First-principles data

At the PBEsol level, Ga2InAlP3As in Pm shows a hole effective mass m_h* harmonically averaged over directions of 0.185 m_e, a G_Hill of 42.24 GPa, a Young's modulus (Voigt–Reuss–Hill average) of 106.9 GPa, an alloy formation enthalpy from the Amm2 parent compounds In2Ga2P3As and Al2Ga2P3As of 10.22 meV atom⁻¹, a polycrystalline Poisson's ratio ν (Hill average) of 0.266 and a Vickers hardness H_V from an empirical formula of 6.378 GPa.
According to PBE, ZnMgO2 in R-3m has a hole effective mass m_h* harmonically averaged over directions of 1.156 m_e.
At the PBEsol level, Zn3CdO4 in Amm2 (remark: doubtful: the gap is so narrow that the bands may be inverted) shows a hole effective mass m_h* harmonically averaged over directions of 0.188 m_e.
At the PBE level, SiAs2O7 in P2_1/c shows a hole effective mass m_h* harmonically averaged over directions of 2.396 m_e.
According to rev-vdW-DF2, In2SeS in R3m has a hole effective mass m_h* harmonically averaged over directions of 0.174 m_e.
At the GLLB-SC level, ZnMgSe2 in P6_3mc shows a hole effective mass m_h* harmonically averaged over directions of 0.419 m_e.
At the PBE+D3(BJ) level, a sheet of Hf3S5Te in R3 (1 layer) shows a hole effective mass m_h* harmonically averaged over directions of 0.252 m_e.
At the r2SCAN level, AlIn3Sc2N6 in C2/m shows a hole effective mass m_h* harmonically averaged over directions of 0.555 m_e.
According to r2SCAN+D3(BJ), CdMgZn2Se4 in P-42m has a hole effective mass m_h* harmonically averaged over directions of 0.340 m_e.
According to PBEsol, In3Al2GaN6 in Cm has a hole effective mass m_h* harmonically averaged over directions of 0.389 m_e and an alloy formation enthalpy from the Cm parent compounds InGaN2 and InAlN2 of -4.045 meV atom⁻¹.
At the rev-vdW-DF2 level, a freestanding sheet of α-MoTe2 (2-layer stack) (remark: doubtful) shows a hole effective mass m_h* harmonically averaged over directions of 8.410 m_e.
At the PBEsol level, Ga4AlInAs6 in P3m1 (remark: doubtful: the gap is so narrow that the bands may be inverted) shows a hole effective mass m_h* harmonically averaged over directions of 0.086 m_e.
At the r2SCAN level, ZrHf3La4O14 in R-3m shows a hole effective mass m_h* harmonically averaged over directions of 0.826 m_e, a G_Hill of 93.25 GPa, a Young's modulus (Voigt–Reuss–Hill average) of 237.4 GPa, a highest Gamma-point phonon wavenumber of the calculated cell of 754.6 1/cm, an alloy formation enthalpy from the Fd-3m parent compounds La2Zr2O7 and La2Hf2O7 of 0.101 meV atom⁻¹ and a polycrystalline Poisson's ratio ν (Hill average) of 0.273.
According to AM05, AlIn2Sc2N5 in Imm2 has a hole effective mass m_h* harmonically averaged over directions of 0.472 m_e.
At the PBE+D3(BJ) level, TiHf2S6 in C2/m shows a hole effective mass m_h* harmonically averaged over directions of 0.557 m_e.
At the PBEsol level, Sn2NiPtHf2 in R3m shows a hole effective mass m_h* harmonically averaged over directions of 0.521 m_e, a G_Hill of 75.60 GPa, a Young's modulus (Voigt–Reuss–Hill average) of 193.5 GPa, a stiffness matrix element C11 of 245.4 GPa and a stiffness matrix element C12 of 99.16 GPa.
At the PBE+D3(BJ) level, SnSiO4 in C222_1 (remark: doubtful: it relaxed to a cell whose proportions differ from the given one's by over 8%) shows a hole effective mass m_h* harmonically averaged over directions of 4.746 m_e.
According to PBE, Ir2Ca2S5O in Amm2 (remark: doubtful: the gap is so narrow that the bands may be inverted) has a hole effective mass m_h* harmonically averaged over directions of 1.891 m_e.
According to PBE, Si2Te3S in C2 has a hole effective mass m_h* harmonically averaged over directions of 0.799 m_e, a G_Hill of 11.08 GPa, a Young's modulus (Voigt–Reuss–Hill average) of 26.85 GPa, a highest Gamma-point phonon wavenumber of the calculated cell of 456.0 1/cm, an alloy formation enthalpy from the I-42d parent compounds SiS2 and SiTe2 of 20.23 meV atom⁻¹ and a polycrystalline Poisson's ratio ν (Hill average) of 0.211.
According to PBE+D4, Al8Te3Se3S2 in Pm has a hole effective mass m_h* harmonically averaged over directions of 0.326 m_e.
According to r2SCAN, Ti2PbSrO6 in I-42m (remark: doubtful) has a hole effective mass m_h* harmonically averaged over directions of 1.074 m_e.
At the WC level, hexagonal Na3Sb in P6_3/mmc shows a hole effective mass m_h* harmonically averaged over directions of 0.195 m_e.
According to PBE, TiSnBa2O6 in Fm-3m (remark: doubtful) has a hole effective mass m_h* harmonically averaged over directions of 1.167 m_e.
At the r2SCAN+D3(BJ) level, TiZrP2Cl2 in Pm (remark: doubtful) shows a hole effective mass m_h* harmonically averaged over directions of 1.190 m_e.
According to r2SCAN, SnSc2PbO6 in R3 has a hole effective mass m_h* harmonically averaged over directions of 2.733 m_e.
At the PBE level, ZrHfGeSi3N8 in Pm (remark: doubtful) shows a hole effective mass m_h* harmonically averaged over directions of 1.439 m_e.
At the WC level, GaIn5As3P3 in Pm shows a hole effective mass m_h* harmonically averaged over directions of 0.070 m_e.
At the PBEsol level, TiSiN2O in Cc (remark: doubtful) shows a hole effective mass m_h* harmonically averaged over directions of 2.186 m_e.
At the PBEsol level, Ga2InScO6 in Cm (remark: doubtful) shows a hole effective mass m_h* harmonically averaged over directions of 1.155 m_e.
According to PBE, RbKHgO2 in Cmcm has a hole effective mass m_h* harmonically averaged over directions of 2.603 m_e.
At the PBEsol level, AlGaSc2Se6 in R3 shows a hole effective mass m_h* harmonically averaged over directions of 0.690 m_e.
According to LDA, PbF4 in I4/mmm (remark: doubtful) has a hole effective mass m_h* harmonically averaged over directions of 3.663 m_e.